Computed values

Calculations on the gas-phase dissociation Hf(NMe2)(OEt) → Hf(OEt) + NMe2 with CCSD(T)//ωB97X-D3(BJ) (remark: not checked against measurements) yield a bond dissociation energy at 0 K of 3.97 eV. Calculations on Cd on Pb's site in rock-salt PbSe in Fm-3m (with the pure elements as reservoirs) with r2SCAN+rVV10 with HSE06 band edges (remark: not checked against measurements) yield a formation energy with Fermi level in mid gap of 0.18 eV and a most stable charge with Fermi level in mid gap of 0.00 e.